We ran r2SCAN+U on LuCuCo2O4 [No. 164] and found that its formation energy from the elements is -1.9 eV per atom.
We ran DFT-r2SCAN on Ti2ReIr [No. 123] and found that its formation energy from the elements is -0.8 eV per atom.